{"compound": "bond scission in HCOOH* to give HCO* and OH* on Ru(10-15) with a pre-existing C2H5 adlayer of density 5.9 nm⁻²", "system": "periodic surface cell of 1.35 square nanometres", "method": "optB88-vdW//rev-vdW-DF2", "remark": "the same calculation in rev-vdW-DF2 missed its lab check on clean surfaces' barriers; the layer rearranges into a higher form than its reference, and a lower one may exist; the layer has a lower arrangement that the search missed; the barrier may be too high, as the path starts above the reactants' lowest state; the search may have missed a lower arrangement of the layer", "activation barrier from the adsorbed reactant [eV]": 0.55}
{"compound": "SiO2 (amorphous, surface OH: 4.1 nm⁻²)", "system": "band of the antisymmetric N-C stretch of CH2 bonded to C and N (mixed with the skeletal bend at CH2 bonded to two C; 2 modes per cell) at the reacting site after the step O-H* + SiMe3(NC4H8) → O-SiMe2(NC4H8)* + CH4, slab model with a cell area of 1.5 nm²", "method": "rev-vdW-DF2", "remark": "such values missed their lab check in r2SCAN+rVV10; one small patch, and a learned potential made the glass; the product may have lower forms", "harmonic wavenumber (intensity-weighted mean) [cm-1]": 1032}
{"compound": "m-HfO2", "system": "S–Ba defect pair (SO–BaHf), charge +4, at a 3-fold site of O, C1 symmetry, local vibrational mode: the highest of 3, mainly a stretch of O-S", "method": "PBEsol at r²SCAN's lattice", "remark": "its lab check passed, but had no case like this", "harmonic wavenumber [cm-1]": 909}
{"compound": "H at an interstitial site in amorphous In-Al-Zn oxide (In:Al:Zn = 3:1:2 at. ratio)", "system": "total charge +1, hydroxyl O with neighbours Al (1.80 Å) and In (2.22 Å), 2.63 Å between H and the next O", "method": "r2SCAN", "remark": "a learned potential made the glass; this method's wavenumbers just missed their lab check", "harmonic O-H stretch wavenumber [cm-1]": 3780, "O-H bond length [Å]": 0.963, "Bader charge of H [e]": 0.59}
{"compound": "reaction Mo((CH3)3CNH)((CH3)3CN)(NH)* → Mo((CH3)3CNH)((CH3)3CN)N* + H* on Mo/N-terminated β-Mo2N(001)", "method": "harmonic transition-state theory on optB88-vdW//rev-vdW-DF2", "remark": "the same calculation in rev-vdW-DF2 missed its lab check on barriers", "log10 of the forward rate constant in s⁻¹ (200 °C)": 4.8, "log10 of the forward rate constant in s⁻¹ (300 °C)": 6.3, "log10 of the forward rate constant in s⁻¹ (400 °C)": 7.3, "log10 of the backward rate constant in s⁻¹ (300 °C, per site at unit coverages)": 4.3}
{"compound": "a Si vacancy near the interface of pseudomorphic Si0.5Ge0.5 on Si(001)", "system": "7.5 Å into the Si from interface 1, at a site bonded to 4 Si", "method": "HSE06", "remark": "one site in one model; this method missed its lab check", "effective correlation energy U (charge +1) [eV]": 0.05, "effective correlation energy U (charge 0) [eV]": 0.59, "effective correlation energy U (charge -1) [eV]": 0.13}
{"compound": "gas-phase conversion of Ta(NH2)Br4 to Ta(NH2)2Br3 via protonolysis by NH3 with release of HBr", "method": "PBE0-D3(BJ)//ωB97X-D3(BJ)", "remark": "the same calculation in ωB97M-V missed its lab check on activation energies", "transition-state enthalpy at 298 K (relative to the separated reactants, singlet path, step 2 of 2) [kJ/mol]": 16.6}
{"compound": "aqueous cleavage of the Si-P bond of SiH2(OH)-PH2 (a cluster model of phosphorus-doped silicon) by water (helped by NH3)", "system": "associative pathway, 3 additional explicit waters, etchant concentration 1 mol/L", "method": "ωB97M-V/C-PCM//B3LYP-D4", "remark": "this method missed its lab check", "Gibbs energy of the product complex relative to the separated reactants (25 °C) [kJ/mol]": -50.6}
{"compound": "amorphous HfO2 film on a monolayer of WS2", "system": "O atom (bonded to 3 Hf at 1.98 to 2.20 Å; 2.4 Å from the defect's centre; 2.6 Å into the amorphous HfO2 from the interface) at an O dangling bond (backed by three Hf) (charge -1; 1.6 Å into the amorphous HfO2 from the interface) in a stack", "method": "r²SCAN ΔSCF on HSE06+D3(BJ) geometries", "remark": "atoms' shifts narrowly missed their lab check; one small model of the interface", "core-level O 1s binding-energy shift (relative to the same atom without the defect) [eV]": -0.20}
{"compound": "MgZnO2", "space_group": "Pmc21", "system": "Nb on Mg's site, an ordered alloy, with the pure elements as reservoirs", "method": "r²SCAN with HSE06 band edges", "remark": "an unsure finite-size correction; not checked against measurements", "formation energy with Fermi level in mid gap [eV]": -0.14, "most stable charge with Fermi level in mid gap [e]": 3}
{"compound": "diamond cubic Si", "system": "substitutional Be atom (BeSi), charge -1, spin 1/2, about Cs symmetry, nucleus: Si with 1 Be at 2.21 Å and 3 Si at 2.35 to 2.38 Å, 3.64 Å from the atom with the most spin, mean of 2 alike", "method": "HSE06", "remark": "probably depends on the cell's size", "net spin on the atom (in its Voronoi cell) [electrons]": 0.030, "net s spin on the atom (in its PAW sphere) [electrons]": 0.002, "net p spin on the atom (in its PAW sphere) [electrons]": 0.012, "net d spin on the atom (in its PAW sphere) [electrons]": 0.002}
{"compound": "H at an interstitial site in amorphous In-Sn-Zn oxide (In:Sn:Zn = 1:1:1 at. ratio)", "system": "defect charge -1, OH group bound through O to Zn, Sn and In at 2.14, 2.19 and 2.24 Å, respectively, next-nearest O at 2.44 Å from H", "method": "r2SCAN", "remark": "a learned potential made the glass; this method's wavenumbers just missed their lab check", "harmonic O-H stretch wavenumber [cm-1]": 3682, "O-H bond length [Å]": 0.969, "Bader charge of H [e]": 0.58}
{"compound": "single Mo adatom at a square-microfacet (A-type) step on the Al(111) surface", "method": "PBEsol", "remark": "the same calculation in r2SCAN+rVV10 missed its lab check on barriers; a lower site may have been missed; the adatom is metastable, as it's lower once it enters or rearranges the surface", "hopping barrier on the upper terrace [eV]": 0.270, "hopping barrier along the step's foot [eV]": 0.570, "barrier for descending the step by a hop, from its upper edge [eV]": 1.387, "Ehrlich-Schwoebel barrier by a hop (descent saddle less terrace saddle) [eV]": 1.118, "barrier for descending the step by exchange, from its upper edge [eV]": 0.311, "Ehrlich-Schwoebel barrier by exchange (descent saddle less terrace saddle) [eV]": 0.041}
{"compound": "CO on H-covered GaN(0001) where H occupies 3/4 of the top-layer Ga atoms", "system": "intact molecule, surface coverage 0.95 nm^-2", "method": "RPBE-D3//r²SCAN+rVV10", "remark": "not checked against measurements; the slab has an unscreened polarization field", "adsorption energy (negative if bound) [eV]": -0.61}
{"compound": "amorphous 2:1:2 indium-gallium-zinc oxide", "system": "Zn atom (bonded to 4 O at 1.89 to 2.09 Å), no defects, quench #6", "method": "r2SCAN", "remark": "such values missed their lab check; a learned potential made the glass", "quadrupole coupling C_Q of ⁶⁷Zn [MHz]": 21.0, "field-gradient asymmetry η": 0.81}
{"compound": "wurtzite AlN(0001) film sandwiched between two Ni(001) electrodes under short-circuit boundary conditions", "system": "monodomain ferroelectric 8 cation layers thick, fcc Ni constrained to its in-plane lattice, abrupt interfaces", "method": "PBEsol on r²SCAN+rVV10 geometries", "remark": "the same calculation in r2SCAN+rVV10 missed its lab check; the electrode is strained by up to 5.8%; includes any change in the interface's bonding", "change in the electron barrier on polarization switching (pointing away from the electrode minus toward it) [eV]": -0.11}
{"compound": "Ruddlesden-Popper Sr4Hf3O10", "system": "(001) film at +2% biaxial strain, space group P21/c, the ideal Ruddlesden-Popper cell's axes a ≤ b, single domain at 0 K and fixed strain", "method": "r²SCAN+rVV10 with PBEsol's Born charges and ε∞", "remark": "not checked against measurements; the Ruddlesden-Popper cell can't hold tilts that may lower it", "lowest principal static permittivity": 17.9, "middle principal static permittivity": 26.9, "highest principal static permittivity": 67.5}
{"compound": "m-ZrO2", "system": "Te substitutional on O (TeO), charge -1, spin 1/2, on the O site with 3 Zr at a mean 2.09 Å, about C1 symmetry, nucleus: Zr with 7 O at 2.04 to 2.39 Å and 1 Te at 3.41 Å, 4.12 Å from the atom with the most spin", "method": "PBEsol on HSE06 geometries", "net spin on the atom (in its Voronoi cell) [electrons]": 0.038}
{"compound": "amorphous oxide of Ga and Zn in the atomic ratio 1:1", "system": "O atom (bonded to 1 Ga and 2 Zn; 3.03 Å from the defect) at an O vacancy (charge +2; the missing O was bonded to 2 Ga and 1 Zn; nearest metals Ga at 2.0 Å, Ga at 2.1 Å, Zn at 2.5 Å, Ga at 3.3 Å and Ga at 3.4 Å)", "method": "r2SCAN", "remark": "such values missed their lab check; a learned potential made the glass; the sign means little, as η is near 1", "quadrupole coupling C_Q of ¹⁷O [MHz]": 4.22, "field-gradient asymmetry η": 0.95}
{"compound": "elementary step RhF4* → RhF3* + F* on RhAl(110) (Al/Rh termination, C precoverage 7.9 nm⁻²)", "system": "periodic surface cell of 1.01 square nanometres", "method": "RPBE//rev-vdW-DF2", "remark": "the surface itself rearranges; the layer rearranges into a lower form than its reference; the layer has a lower arrangement that the search missed; counts from the reactant's rearranged layer; may include a further rebuilding of the surface; the layer is metastable; no saddle was found on the path; further bonds break past the saddle", "energy of the proposed path's top above the adsorbed reactant [eV]": 0.00}
{"compound": "Ir", "space_group": "Fm-3m, no. 225", "system": "randomly distributed substitutional Ru on Ir sites, 25.0 defects per 100 lattice sites", "method": "PBEsol", "root-mean-square displacement of the atoms from their lattice sites [Å]": 0.02, "largest principal strain against the perfect crystal at equal volume (in any cell, uncertain by up to 2 points) [%]": 0.1}
{"compound": "LaAlO3 in the amorphous state", "system": "reaction Al-O + NH3 → Al-NH2 + H-O of one molecule with one Al-O bond, single site picked for low TS energy, d(Al–O) = 1.78 Å, attacked Al coordination 4 O, leaving O coordination 2 Al + 2 La, angles to the bond at that O = 99°, 109°, 136°", "method": "PBE0-D3(BJ) on r²SCAN+rVV10 geometries", "remark": "barely checked against measurements; a learned potential made the glass; other bonds change too; probably about 0.2 eV too low, to judge by coupled cluster on molecules; the search is unsure in glasses with a metal", "activation barrier (from the molecule's lowest state beside the bond) [eV]": 0.34}
{"compound": "sodium interstitial in amorphous Ir45Ta55", "system": "optimized from starting points in the largest free-volume pockets, avg. over sites", "method": "PBEsol on r²SCAN geometries", "remark": "not checked against measurements; a learned potential made the glass", "solution energy (against bulk Na) [eV]": 2.60, "solution energy at the easiest hop's saddle (against bulk Na) [eV]": 4.09}
{"compound": "hydroxylated α-Al2O3(0001), with 15.3 bridging OH per nm²", "system": "reaction O-H* + BEt3 → O-BEt2* + C2H6 (first ligand exchange), 1.37 nm² cell", "method": "transition-state theory on rev-vdW-DF2//r²SCAN+rVV10", "remark": "r2SCAN+rVV10 missed its lab check on barriers; a higher saddle may lie on the way; other bonds change too", "log10 of the rate constant of crossing the barrier in s⁻¹ (from the adsorbed state, 100 °C)": -6.4, "log10 of the rate constant of crossing the barrier in s⁻¹ (from the adsorbed state, 200 °C)": -2.4, "log10 of the rate constant of crossing the barrier in s⁻¹ (from the adsorbed state, 300 °C)": 0.2, "log10 of the rate constant of crossing the barrier in s⁻¹ (from the adsorbed state, 400 °C)": 2.1}